nitrogen-doped CdTe (F-43m) with a dopant concentration of 4.5×10²⁰ atoms/cm³ (3.12% of the tellurium replaced), neutral dopant in a periodic supercell, lattice parameters fixed at undoped r2SCAN+rVV10 values, -43m site symmetry by r²SCAN (remark: not checked against measurements) => average bond length around N 2.186 Å, deviation of the nitrogen position from the ideal site 0.00 Å, mean NN distance dNN of the replaced atom (undoped host) 2.822 Å